rutile stannic oxide in P4$_{2}$/mnm, Ga-on-Sn substitution complexed with an In-on-Sn substitution, charge -1, spin 1/2, about Cs symmetry, nucleus: Sn with 6 O at 2.02 to 2.10 Å, 3.77 Å from the atom with the most spin | DD-PBE0 on HSE06 geometries (remark: the isotropic part lacks core polarization) | isotropic ¹¹⁹Sn hyperfine coupling a 11.6 MHz | axial ¹¹⁹Sn hyperfine coupling b (A∥ = a + 2b) -0.42 MHz